Simulation summary

r2SCAN+rVV10 gives NaAg4P2 (Cmmm) an energy of formation of -0.11 eV per atom.
r2SCAN gives vanadyl molybdate (VMoO5) (Ama2) an energy of formation of -2.26 eV per atom.